r2SCAN+rVV10 predicts that wurtzite Al0.75Sc0.25N alloyed with Ga at 8.33% of the cation sites ((0001) thin film under +3% biaxial strain, one quasirandom Al32Sc12Ga4N48 supercell, monodomain state) (remark: not checked against measurements) has an elastic tensor component C11 of 295 GPa, an elastic tensor component C12 of 122 GPa, an elastic tensor component C13 of 123 GPa, an elastic tensor component C33 of 185 GPa and an elastic tensor component C44 of 120 GPa.

transition-state theory on ωB97M-V//r2SCAN+rVV10 predicts that the reaction OH* + phenol → OPh* + H2O on methylated amorphous SiO2 (a model of SiOCH), with 2.8 Si-CH3 and 1.4 OH per nm² (1.45 nm² cell, gas at 10 Pa) (remark: r2SCAN+rVV10 missed its lab check on sticking probabilities; one patch of a glass that a learned potential made; the slab may have a lower form; with estimated vibrations) has a base-10 logarithm of the per-site net rate in s⁻¹ at 150 °C, assuming no competing reactions of -8.9, a base-10 logarithm of the per-site net rate in s⁻¹ at 250 °C, assuming no competing reactions of -7.5, a base-10 logarithm of the per-site net rate in s⁻¹ at 350 °C, assuming no competing reactions of -6.5 and a base-10 logarithm of the per-site net rate in s⁻¹ at 450 °C, assuming no competing reactions of -5.8.

PBEsol ΔSCF on r2SCAN+rVV10 geometries predicts that a C atom (in C3H5O2; bonded to 2 O and C) of reacted EtCOOH (split into C3H5O2 (on Ti) and H (on Ti)) on bare TiN(100) (coverage 0.86 per nm²) (remark: its lab check passed, but had no case like this; other products may be lower) has a C 1s core-electron binding energy (CEBE) from EF on a scale anchored to one measured line of 287.49 eV.

HSE06 on r2SCAN geometries gives an O atom (bonded to 1 In, 1 Ga and 1 Zn; to 2 In, 1 Ga and 1 Zn without the defect; 3.75 Å from the defect) at an O vacancy holding one H (charge -1; as H on metal; the missing O was bonded to 2 In, 1 Ga and 1 Zn; nearest metals Zn at 1.7 Å, Ga at 1.7 Å, In at 2.0 Å, In at 2.3 Å and Zn at 3.2 Å) in amorphous InGaZnO4 (cooled at 3 K/ps) (remark: such values missed their lab check; a learned potential made the glass; it may ionize in a larger cell; metals trap two of the electrons, and in HSE06 such forms are almost never as stable as charge +1) a nuclear quadrupole coupling constant C_Q of ¹⁷O of 4.38 MHz.

BEEF-vdW on rev-vdW-DF2 geometries predicts that an ordered monolayer of the phosphonic acid C8H19O3P (R-PO(OH)2 → RPO3* + H2, R = octyl) on unmodified ruthenium (0001) (remark: this kind of calculation missed its lab check) has a packing density with the lowest energy per molecule among 3.17, 3.97 and 4.54 of 3.97 molecules/nm².

B2GP-PLYP-D3(BJ)//ωB97X-D3(BJ) gives the gas-phase dissociation SnH(NH2)2 → SnH(NH2) + NH2 (remark: not checked against measurements) a D_0 of 1.51 eV.

r2SCAN + SOC gives cubic CRh3Y (Pm-3m) (r²SCAN geometry) a specific Sharvin conductance, (001) plane of 0.110 ×10¹⁵ S/m², a specific Sharvin conductance, (110) plane of 0.0959 ×10¹⁵ S/m² and a specific Sharvin conductance, (111) plane of 0.0965 ×10¹⁵ S/m².

PBE0-D3(BJ)/SMD//B3LYP-D4 gives the splitting of the silicon–fluorine bond of Si(SiH3)3–F (a cluster mimicking silicon etched with a halogen) by OH⁻ in water (associative attack at 1 molar etchant, with 6 more water molecules included explicitly) (remark: this method missed its lab check; rough, as its top isn't a saddle) a Δ‡G at 25 °C (greatest increase from the reactants or any preceding local minimum) of 26.4 kJ/mol and a log₁₀(k_TST/s⁻¹) per bond (25 °C, [etchant] = 1 M) of 8.2.

RPBE on rescaled r2SCAN geometries predicts that a freestanding 0.64 nm (001) film of orthorhombic Si2Ti (Fddd) (a < b < c setting, 3 atomic layers thick, ordered Cl adlayer on the top surface at 5.1 atoms/nm², T = 300 K, transport along [100]) (remark: not checked against measurements) has a Sharvin conductance per unit width with EF shifted by -0.2 eV of 3.11 G₀/nm, a Sharvin conductance per unit width with EF shifted by -0.1 eV of 3.74 G₀/nm, a Sharvin conductance per unit width with EF shifted by +0.1 eV of 5.05 G₀/nm and a Sharvin conductance per unit width with EF shifted by +0.2 eV of 5.41 G₀/nm.

LAK predicts that orthorhombic B3CNb3 (Cmcm) (crystal structure from r2SCAN, cell edges c, a, b in order of increasing length) has a specific Sharvin conductance, (001) plane of 0.511 ×10¹⁵ S/m², a specific Sharvin conductance, (100) plane of 0.544 ×10¹⁵ S/m², a specific Sharvin conductance, (010) plane of 0.213 ×10¹⁵ S/m², a specific Sharvin conductance, (110) plane of 0.541 ×10¹⁵ S/m², a specific Sharvin conductance, (101) plane of 0.508 ×10¹⁵ S/m² and a specific Sharvin conductance, (011) plane of 0.510 ×10¹⁵ S/m².

r2SCAN predicts that the Si(Zr)–O(i) pair in monoclinic O2Zr (P21/c) (q = -2, 3-fold coordinated O site, host O–Zr bond lengths 2.05–2.16 Å) (remark: such values missed their lab check, which had only other elements) has an initial-state Zr 3d BE shift vs. pristine bulk (one atom, 1.7 Å from defect center) of -0.19 eV, an initial-state ΔEB(Zr 3d), defective minus perfect crystal, for a single atom 2.4 Å from the defect centre (lower signed value of 2 site types there) of -0.38 eV, an initial-state Zr 3d core-level shift (CLS, binding-energy scale) from pristine bulk for one atom in the shell 2.4 Å from the defect center, higher in value of the shell's 2 site classes of -0.16 eV, an initial-state Zr 3d BE shift vs. pristine bulk (one atom, 2.5 Å from defect center) of 0.26 eV, an initial-state Zr 3d BE shift vs. pristine bulk (one atom, 4.7 Å from defect center) of -0.27 eV and an initial-state Zr 3d BE shift vs. pristine bulk (one atom, 4.9 Å from defect center) of -0.56 eV.

r2SCAN+rVV10 gives the band of the Si-H stretch of SiH2 bonded to C and Si (2 modes per cell) at the reacting site after the step SiH3CH3(g) → SiH2CH3* + H* (at two bonded surface atoms (bare Si and bare Si)) on Si(110) slab with H atoms on the remaining surface sites (computational cell 1.3 nm² in area) (remark: not checked against measurements; this method's intensities are noisy on Si and Ge, and weak ones by twofold or more; the product may have lower forms) an infrared intensity I⊥ (per cell, field perpendicular to the surface plane) of 3.4 km/mol.

r2SCAN-D4/SMD//B3LYP-D4 with no outer waters predicts that the aqueous conversion of [Hf(NO2)(OH)3(H2O)2] (distorted octahedral, singlet, ligand bound by 1 O) to [Hf(NO2)(OH)3(H2O)] (octahedral, singlet, ligand bound by 2 O) (balanced by liquid water; ligand, in any protonation state: nitrite) (remark: not checked against measurements) has a standard Gibbs energy change (ΔG°, 25 °C) of 8.3 kJ/mol.

r2SCAN predicts that Ni-site Co at the [1-10] symmetric tilt Σ3 (112) grain boundary in CsCl-type NiAl (area per solute atom of 0.80 nm²) (remark: not checked against measurements) has a min E_seg vs. substitutional solute in bulk NiAl (E_seg < 0: segregation favored) of -0.04 eV.

scalar-relativistic Hartree-Fock gives a pair of neutral B and F atoms in vacuum (head-on impact, CM-frame energies, lowest electronic state obtained) (remark: not checked against measurements) a minimum internuclear distance at a collision energy of 1 eV of 0.920 Å, a minimum internuclear distance at a collision energy of 3 eV of 0.891 Å, a minimum internuclear distance at a collision energy of 10 eV of 0.821 Å, a minimum internuclear distance at a collision energy of 30 eV of 0.712 Å, a minimum internuclear distance at a collision energy of 100 eV of 0.552 Å and a minimum internuclear distance at a collision energy of 300 eV of 0.3764 Å.

HSE06-D3(BJ)//r2SCAN+rVV10 gives the reaction Hf* + 4 F* + 3 SiH4(g) → Hf vacancy + HfH3F(g) + 3 SiH3F(g) at a top Hf atom (originally bonded to 6 F) on amorphous HfF4 (periodic surface cell, 1.39 nm² in area) (remark: r2SCAN+rVV10 missed its lab check on which materials etch; one site of one small amorphous model) an overall reaction energy, normalized per atom removed of 6.12 eV.

transition-state theory on ωB97M-V//r2SCAN+rVV10 gives the reaction Hf(MeCp)2Me2 → Hf(MeCp)2Me* + Me* (Hf(MeCp)2Me2 = dimethylbis(methylcyclopentadienyl)hafnium) on amorphous Al2O3 with 7.2 OH per nm² (2.22 nm² cell, gas at 10 Pa) (remark: r2SCAN+rVV10 missed its lab check on sticking probabilities; a lower path may exist; includes a surface proton's move; one patch of a glass that a learned potential made; the slab has a lower form; with estimated vibrations) a log k (base 10, k in s⁻¹) for the surface reaction from the adsorbed state at 250 °C of 1.8.

PBEsol + Boltzmann transport with a constant mean free path predicts that tetragonal AlB2Ir5Mg2 (P4/mbm) (r²SCAN geometry) (remark: the same calculation in r2SCAN missed its lab check; so anisotropic that a polycrystal's value can lie far from the mean) has an apparent carrier concentration from the magnitude of the mean Hall coefficient at 295 K of 3.87 ×10²² cm⁻³ and a Hall mobility per nm of mean free path at 295 K of 1.08 cm² V⁻¹ s⁻¹.

B2GP-PLYP-D3(BJ)//ωB97X-D3(BJ) predicts that the gas-phase dissociative electron attachment e⁻ + Si(nPr)F2 → SiF2 + nPr⁻ (remark: not checked against measurements) has a thermodynamic threshold energy at 0 K of 1.78 eV.

HSE06 on r2SCAN geometries gives interstitial H (charge 0; with a neutral H atom or a hole on O) in amorphous In-Ga-Zn-O (In:Ga:Zn = 2:1:1) (remark: not checked against measurements; a learned potential made the glass; such forms are almost never the stable ones; some sites ionize in HSE06) a square root of the second central moment of the full In, Ga and H EPR hyperfine pattern (mean over 5 sites) of 33.7 mT, a σ of the entire EPR pattern (In, Ga and H hfs), min of 5 sites of 21.5 mT, a SD of the complete ESR hyperfine pattern from In, Ga and H (maximum of 5 sites) of 75.3 mT and a standard deviation (1σ) across 5 sites of the overall rms ESR linewidth from In, Ga and H hyperfine coupling of 23.3 mT.

r2SCAN gives the point defect Hg(Hf) in monoclinic HfO2 (P21/c) (total magnetic moment 1 μB for q = -3 and 0 μB for q = -4, metastable configuration at q = -4) (remark: one charge is never the lowest (negative U); the host also self-traps holes; such energies were too low in their lab check) an Eem^vert (h⁺ capture, initial q = -4) of 2.34 eV.

r2SCAN ΔSCF on r2SCAN+rVV10 geometries gives a C atom (in C5H9N2, which has no bond to the surface; bonded to H, C and N; one of 2 alike) of reacted 1,3-dimethylimidazol-2-ylidene (turned into C5H9N2 (with H from the slab, with no bond to the surface)) on 4H-SiC(0001) surface functionalized with one OH at each top-layer Si site (adsorbate coverage of 1.02 per nm²) (remark: an idealized termination; other products may be lower) a C 1s binding energy (referenced to the vacuum level of the adsorbate-free surface, calibrated to one measured line) of 292.45 eV, a ΔBE(C 1s) vs. the substrate peak of 4.80 eV, a C 1s core-level shift excluding final-state screening, relative to the same line of the substrate of 3.24 eV and a final-state (screening) contribution to the C 1s binding energy shift from the substrate line of 1.56 eV.

r2SCAN + SOC + Boltzmann transport with a constant mean free path predicts that C40 Si2Ta (r²SCAN geometry) (remark: the same calculation in r2SCAN missed its lab check; the mean Hall coefficient's sign depends on the scattering that is assumed) has a 295 K ordinary Hall coeff. (low field, B along a, − for electrons, + for holes) of 1.35 ×10⁻¹⁰ m³/C, a low-field ordinary RH (295 K, H ∥ c) of 2.74 ×10⁻¹⁰ m³/C and an ordinary Hall coefficient R0 in the weak-field limit at 295 K, averaged over directions (negative for electron-like carriers) of 1.82 ×10⁻¹⁰ m³/C.

r2SCAN+rVV10 predicts that the reaction Ru(EtCp)2 → C14H17Ru* + H* (by C-H scission; Ru(EtCp)2 = bis(ethylcyclopentadienyl)ruthenium) at a full inhibitor layer of acetylacetone (enol) (bound by Hacac → C5H7O2* + ½ H2; 2.7 per nm²) on bare W(110) slab (1.48 nm² of surface per supercell) (remark: not checked against measurements; an unconfirmed saddle) has a transition-state energy referenced to the reactants at infinite separation of 1.23 eV, a barrier height measured from the adsorbed state of 2.03 eV and a TS energy on the inhibited surface relative to that on the uninhibited surface, each at its best site of 5.26 eV.